Computed values

At the LAK on r²SCAN geometries level, an O atom (bonded to 3 Ga at 1.83 to 2.08 Å) in amorphous Ga-Zn oxide (Ga:Zn = 1:1) (defect-free, quenched sample 8) (remark: such values missed their lab check; a learned potential made the glass) shows a ¹⁷O quadrupole coupling C_Q (eQV_zz/h) of 4.07 MHz.

At the RPBE-D3//r²SCAN+rVV10 level, CF3 adsorbed on hydroxylated anatase TiO2(001), with 4.7 terminal OH per nm² (coverage 0.78 per nm², intact) (remark: not checked against measurements; a self-trapped state could be lower; the gap nearly closes, so it's sensitive to the cell and method; the real surface's reconstruction is left out; at best metastable, as a reacted form is lower in r2SCAN+rVV10; a bond of the surface opens) shows an adsorption energy, defined as E(adsorbate/surface) − E(surface) − E(free adsorbate) of -1.79 eV.

At the harmonic transition-state theory on optB88-vdW//rev-vdW-DF2 level, the reaction Ni(dmap)2* → Ni(dmap)* + dmap* on Al/Ni-terminated NiAl(110) precovered with 4.9 C2H5 per nm² (1.64 nm² cell, dmap: 1-dimethylamino-2-propoxide) (remark: the same calculation in rev-vdW-DF2 missed its lab check on clean surfaces' barriers; the layer rearranges into a higher form than its reference, and a lower one may exist; any barrier to entering the layer is left out; the saddle is mainly another motion than the bond's breaking; may be too fast, as any rise to the separated fragments isn't counted; DFT didn't follow the whole path) shows a log10(reaction probability per collision from the gas) at 300 °C, site blocking by the layer ignored of -3.7.

According to ωB97M-V//r²SCAN+rVV10, the reaction Hf(NH2)3* + F* + NH3(g) → Hf(NH2)4* + HF(g) at a top Hf atom (originally bonded to 6 F; already out on the surface, 6.3 Å from its lattice site) on fluorine-terminated m-HfO$_2$($\bar{1}$11) with a F surface density of 18.3 nm⁻² (reconstructed surface, 1.31 nm² cell) (remark: not checked against measurements; the surface has many rebuilt forms, and lower ones may exist; the surface is metastable, as it has a lower form) has a reaction energy of ligand uptake of 1.00 eV.

At the DD-PBE0 on HSE06 geometries level, the S-Be pair (SC–BeSi) in 4H-SiC (P6$_3$mc) (4H polytype, charge +1, spin 1/2, on the hexagonal site of Si and the quasi-cubic site of C, about C1 symmetry, nucleus: C with 4 Si at 1.88 to 1.90 Å, 2.97 Å from the atom with the most spin) shows an isotropic ¹³C hyperfine coupling constant of 9.83 MHz, a dipolar ¹³C hyperfine coupling constant T (A∥ = a$_{iso}$ + 2T) of 7.88 MHz and an integrated spin magnetization in the atom's Voronoi volume of 0.071 electrons.

According to rev-vdW-DF2, CCHCHCHCO* on Rh(100) has a sum of net atomic Bader charges over the adsorbate of -0.92 e, a work function change upon adsorption at one adsorbate per 1.16 nm² of -0.49 eV and a highest harmonic vibrational frequency of the adsorbate of 3050 cm^-1.

According to r2SCAN, MgZnO2 (Pmc21) with Hf on 3.12% of the Zn sites (6.6×10²⁰ cm⁻³) (ordered alloy, periodic array of neutral dopants, at the undoped r2SCAN lattice, no spin-orbit coupling) (remark: not checked against measurements) has a dopant-induced energy shift of the lowest-lying state split from the valence-band edge of -0.046 eV, a spectral weight carried by the lowest component of the split valence band maximum of 16 %, a dopant-induced energy shift of the second-lowest-lying state split from the valence-band edge of 0.009 eV and a spectral weight of the second-lowest sublevel of the split valence band edge of 66 %.

At the HSE06 level, the Sr-C pair (SrHf–CO) in ferroelectric orthorhombic HfO$_2$ (lowest-energy structure taken separately for each charge) (remark: the supercell may bias an open shell's anisotropy; not checked against measurements) shows an E$_f$(strained) − E$_f$(unstrained) for q = +1 at E$_F$ = E$_{VBM}$, hydrostatic ΔV/V$_0$ = -1.5% of 324 meV, an E$_f$(strained) − E$_f$(unstrained) for q = +1 at E$_F$ = E$_{VBM}$, hydrostatic ΔV/V$_0$ = +1.5% of -329 meV, a formation enthalpy change of the defect in charge state +1 with -2% equibiaxial strain in the (001) plane, Fermi energy at the valence-band edge of 442 meV, a formation enthalpy change of the defect in charge state +1 with +2% equibiaxial strain in the (001) plane, Fermi energy at the valence-band edge of -456 meV, a formation energy change ΔE$_{form}$ at the VBM for defect charge +1 (uniaxial stress ∥ [100], -1% strain) of 117 meV and a formation energy change ΔE$_{form}$ at the VBM for defect charge +1 (uniaxial stress ∥ [100], +1% strain) of -120 meV.

At the DD-RSH-CAM level, Au replacing Al (AuAl) in ordered AlSb$_{0.5}$As$_{0.5}$ (P$\bar{4}$m2) (ordered alloy) shows a shortest Au–As separation, defect charge -1 of 2.54 Å, a displacement of Au from the lattice site in charge state -1 of 0.15 Å, a shortest Au–As separation, defect charge -2 of 2.53 Å and a displacement of Au from the lattice site in charge state -2 of 0.16 Å.

At the r2SCAN level, ZrN (Fm$\bar{3}$m) (relaxed (110)[1$\bar{1}$0] shear, constant hydrostatic P = 4 GPa, stress and strain measured from the pressurized state) (remark: not checked against measurements; approximate; only a few wavevectors were tested) shows a Cauchy stress at the first lattice instability (soft-phonon type) of 24.4 GPa and an engineering shear strain γ at first instability of 12.0 %.

At the r²SCAN on HSE06 geometries level, Ni replacing Al (NiAl) in alpha-Al$_2$O$_3$ (R$\bar{3}$c) (charge -1, spin 1, about C3 symmetry, nucleus: Al with 6 O at 1.86 to 1.98 Å, 3.49 Å from the atom with the most spin, mean of 3 alike) shows a ²⁷Al quadrupolar coupling constant of -3.94 MHz and an integrated spin magnetization in the atom's Voronoi volume of 0.001 electrons.

According to binary-encounter-Bethe (BEB) theory on Hartree-Fock orbitals with an ωB97M-V threshold, gaseous Ti(NEt2)4 (name: tetrakis(diethylamido)titanium) (remark: not checked against measurements) has a total electron-impact ionization cross section Q$_{ion}$(50 eV) of 51.8 Å², a total electron-impact ionization cross section Q$_{ion}$(70 eV) of 55.4 Å², a total electron-impact ionization cross section Q$_{ion}$(100 eV) of 54.2 Å², a total electron-impact ionization cross section Q$_{ion}$(200 eV) of 43.2 Å², a total electron-impact ionization cross section Q$_{ion}$(500 eV) of 25.4 Å² and a total electron-impact ionization cross section Q$_{ion}$(1000 eV) of 15.4 Å².

According to RPBE//rev-vdW-DF2, *SiHCH₃ → *SiCH₃ + *H on Mo₅Si₃(110) (Si-terminated) (remark: not checked against measurements) has a Δ$_r$E for separately adsorbed species of -0.31 eV.

At the RPBE on r²SCAN geometries level, vacancy-assisted Bi migration in Al$_3$Sc (Pm$\bar{3}$m) (on the Al sublattice, in a pair with one Al vacancy) (remark: not checked against measurements; activation energies built on it missed their lab check) shows a barrier to long-range 3D migration of 1.10 eV and a highest transition-state energy among the impurity hops, referenced to the ground-state impurity–vacancy complex of 0.68 eV.

According to rev-vdW-DF2, the reaction Al(C2H5)2(acac)* → Al(C2H5)(acac)* + C2H5* on Al-terminated Ni2Al3(10-11) (acac: acetylacetonate) (remark: this method puts whole depositions too far uphill) has a Δ$_r$E for separately adsorbed species of -0.44 eV.

At the r²SCAN+rVV10 level, monoclinic (P21/c) ZrO2 with Ba on 6.25% of the cation sites and Ta on 12.5% of the cation sites (stress-free, one quasi-random Zr26Ta4Ba2O64 cell) shows an average AIM (Bader) charge of Ta of 3.01 e, an average AIM (Bader) charge of Zr of 2.68 e, an average AIM (Bader) charge of Ba of 1.54 e and an average AIM (Bader) charge of O of -1.33 e.

According to r2SCAN, the Cl dopant at the O site of amorphous In-Ga-O with cation ratio In:Ga = 1:5 (remark: a learned potential made the glass; not checked against measurements; the sites that gave a value needn't be typical) has a standard deviation over sites of the Fermi level, counted upwards from the conduction band minimum, at which the ion takes two electrons and parts into a neutral O vacancy and a distant ion (charge +1) of 0.30 eV.

At the HSE06 level, a Si atom (bonded to 3 N at 1.64 to 1.85 Å and 1 O at 1.66 Å; 0.0 Å from the defect's centre; 3.6 Å into the amorphous Si2N2O from the interface) at a Si dangling bond (backed by two N and one O) (charge +1; 3.6 Å into the amorphous Si2N2O from the interface) in a stack of Si$_2$N$_2$O/Si(001) (remark: one small model of the interface) shows a silicon partial atomic charge (IAO scheme, ground state) of 1.61 e.

At the rev-vdW-DF2 level, the reaction Ni(CH2CHCH2)(Cp)* → Ni(CH2CCH2)(Cp)* + H* on Si-terminated NiSi2(111) precovered with 5.2 I per nm² (1.15 nm² surface supercell) (remark: this method missed its lab check on clean surfaces' barriers) shows an activation energy from the adsorbed reactant of 1.07 eV.

At the HSE06 level, the Li-Fe pair (LiGa–FeGa) in hexagonal GaN (charge 0, spin 5/2, about C1 symmetry, nucleus: Fe with 4 N at 1.85 to 1.95 Å, part of the defect and with the most spin) (remark: the ground state is unsure; may be spin-contaminated) shows an integrated spin magnetization in the atom's Voronoi volume of 3.841 electrons, an atomic s spin population ρ$_s$ (PAW sphere) of 0.018 electrons, a p-orbital spin population in the atom's PAW sphere of 0.079 electrons and a d-orbital spin population in the atom's PAW sphere of 3.660 electrons.

At the ωB97M-V//ωB97X-D3(BJ) level, the gas-phase dissociative ionization e⁻ + AsMe2(NHtBu) → AsMe2 + NHtBu⁺ (rearranged) + 2 e⁻ (remark: not checked against measurements) shows a thermodynamic threshold energy at 0 K of 7.63 eV.

According to HSE06, an O vacancy with added NH near the interface of amorphous Al$_2$O$_3$ on amorphous SiO$_2$ (at a depth of 0.6 Å in amorphous Al$_2$O$_3$ from interface 1) (remark: one site in one model; not checked against measurements) has a defect passivation energy versus isolated N$_2$ and H$_2$ molecules, negative if exothermic, E$_F$ at mid-gap of amorphous Al$_2$O$_3$ of -2.47 eV and a reaction energy of defect + NH$_3$ → passivated defect + H$_2$ (negative if exothermic), Fermi level at mid-gap of amorphous Al$_2$O$_3$ of -1.36 eV.

According to optB88-vdW//rev-vdW-DF2, SiH3CH3 adsorbed on Si-terminated MnP-type RhSi(011) (axes b < a < c) precovered with 12.6 Si per nm² (1.58 nm² cell) (remark: the same calculation in rev-vdW-DF2 missed its lab check on clean surfaces; the search may have missed a lower arrangement of the layer; it binds differently on the clean surface) has a change in E$_{ads}$ with respect to the pristine surface (positive = less strongly bound) of 0.04 eV.

According to r2SCAN, the 15 O atoms (those within 4 Å of the defect) at an O vacancy holding one H (charge -1; as H on metal; the missing O was bonded to 3 Ga; nearest metals Ga at 1.9 Å, Ga at 1.9 Å, Ga at 2.0 Å, Ga at 2.6 Å and Ga at 3.2 Å) in amorphous Ga$_2$O$_3$ (a-Ga$_2$O$_3$) (remark: not checked against measurements; a learned potential made the glass; metals trap two of the electrons; without the cell's charged background, about 0.2 eV higher per unit of positive charge) has an average O 1s XPS binding-energy shift (initial-state approximation, referenced to the same atoms without the defect) of -0.18 eV.